Computed values

Within r²SCAN, the neutral Ga_In defect (site 1 of 3) in rhombohedral In₅GaN₆ (No. 146) (24-atom cell) is found to have a calculated widest band gap in the vicinity of the Fermi level of 0.295 eV and a calculated energy separation between the highest filled and lowest empty states of 0.295 eV. Within HSE06, the neutral V_Ga defect (site 7 of 8) in a sheet of ordered GaTe₀.₅Se₀.₂₅S₀.₂₅ (32-atom cell) (remark: doubtful) is found to have a calculated widest band gap in the vicinity of the Fermi level of 0.719 eV, a net μ_spin per cell of 0.000 μB and a max. atomic spin moment ms of 0.000 μB. Within HSE06, the Mn_Zn defect (site 2 of 3) in trigonal Cd₃Zn₃Se₂Te₄ (No. 156) (1 in 9) is found to have a calculated widest band gap in the vicinity of the Fermi level of 1.093 eV, a calculated energy separation between the highest filled and lowest empty states of 1.093 eV, a net μ_spin per cell of 5 μB and a max. atomic spin moment ms of 4.616 μB. The Rh_Ge defect in α-quartz GeO₂ (No. 152) (16.7% Rh) was studied in r²SCAN, where its calculated widest band gap in the vicinity of the Fermi level equals 1.093 eV and its calculated energy separation between the highest filled and lowest empty states equals 1.093 eV. Measurements on undoped GeO2 (hexagonal, quartz type, P3121) find a band gap of 6.6 eV.